1. bare NiSi (010) substrate (Pnma axes, b < a, c), surface Ni atom (bonded to 6 Si, and to Zn of the adsorbate; 1.4 Å below the adsorbate-free surface's top heavy atom) beside reacted ZnEt2 (split into C2H5Zn (on Ni and Si) and C2H5 (on Si)), coverage 0.44 per nm²: r2SCAN+rVV10 (remark: the thin slab distorts; the surface is metastable, as it has a lower form; other products may be lower) smallest bonded Ni–Si distance 2.31 angstrom, longest Ni–Si bond 2.50 angstrom, substrate–adsorbate bond distance d(Ni–Zn) 2.81 angstrom